Computed values

When the reaction BuNH2 → C4H10N* + H* (by N-H scission; BuNH2 = butylamine) on amorphous Al2O3 surface with an OH density of 7.2 nm⁻² (A = 1.11 nm², P = 10 Pa) is calculated with transition-state theory on optB88-vdW//r²SCAN+rVV10 (remark: r2SCAN+rVV10 missed its lab check on sticking probabilities; one patch of a glass that a learned potential made; the product can fall back, so it assumes a further step that takes 1 s; the slab has a lower form; with estimated vibrations), the log10 of the net rate per site in s⁻¹ at 150 °C, ignoring competing reactions is -13.6, the log10 of the net rate per site in s⁻¹ at 250 °C, ignoring competing reactions is -11.1, the log10 of the net rate per site in s⁻¹ at 350 °C, ignoring competing reactions is -10.0 and the log10 of the net rate per site in s⁻¹ at 450 °C, ignoring competing reactions is -10.5.
When the reaction C6H6N* + H2O → aniline + OH* at a full inhibitor layer of aniline (bound by aniline + OH* → C6H6N* + H2O; 4.2 per nm²) on Cu2O(100) with bridging OH at an areal density of 5.6/nm², standing in for copper's native oxide (A = 1.43 nm², P = 10 Pa) is calculated with transition-state theory on r²SCAN+rVV10 (remark: this method missed its lab check on layers' densities and losses; a higher saddle may lie on the way; an unconfirmed saddle; the top comes before the co-reactant splits; with estimated vibrations), the log10 of the net rate per site in s⁻¹ at 150 °C, ignoring competing reactions is -8.5, the log10 of the net rate per site in s⁻¹ at 250 °C, ignoring competing reactions is -6.5, the log10 of the net rate per site in s⁻¹ at 350 °C, ignoring competing reactions is -5.2 and the log10 of the net rate per site in s⁻¹ at 450 °C, ignoring competing reactions is -4.2.